DFT results

Crystal, Case, Method, Remark, Isotropic hyperfine parameter a(⁶⁹Ga) [MHz], ⁶⁹Ga anisotropic hyperfine parameter b (A∥ = a + 2b) [MHz]
hexagonal GaN, "substitutional Cr impurity at the Ga site (CrGa), charge 0, spin 3/2, about C1 symmetry, nucleus: Ga with 4 N at 1.94 to 1.96 Å, 3.16 Å from the atom with the most spin", r²SCAN on HSE06 geometries, the isotropic part lacks core polarization; in a test radical the isotropic part was over 25% off the all-electron value, 22.7, 1.09